Q: What does r2SCAN+rVV10 give for MgCd2Se2S (Cmc2_1, orthorhombic)?
A: The Mg RMS displacement per axis at 0 K is 0.061 angstrom, the Cd RMS displacement per axis at 0 K is 0.047 angstrom, the Se RMS displacement per axis at 0 K is 0.046 angstrom and the S RMS displacement per axis at 0 K is 0.054 angstrom.